First-principles data

1. NiMg4Sr (space group Pmma, #51): DFT-r2SCAN density 2.82 g/cm³, formation energy with respect to competing phases 44 meV/atom, cohesive energy 2.29 eV/atom, total density of states (TDOS) at E_F 0.58 per eV per atom
2. Nd3FeO6 (space group Cmc21): DFT-r2SCAN density 6.48 g/cm³, formation energy with respect to competing phases 0 meV/atom
3. Nb2AlC MAX phase (space group P63/mmc): DFT-r2SCAN density 6.41 g/cm³, formation energy with respect to competing phases 1 meV/atom, cohesive energy 6.61 eV/atom, total density of states (TDOS) at E_F 0.39 per eV per atom [experiment: density 6.44 g/cm³ (ceramic)]
4. Ni5K2Si4 (space group C2/m, #12): DFT-r2SCAN density 4.02 g/cm³, formation energy with respect to competing phases 113 meV/atom, cohesive energy 4.25 eV/atom, total density of states (TDOS) at E_F 0.45 per eV per atom